First-principles data

| crystal | symmetry | method | formation enthalpy [eV per atom] |
|---|---|---|---|
| orthorhombic In2Ga3BP6 | Pmm2 | PBEsol | -0.18 |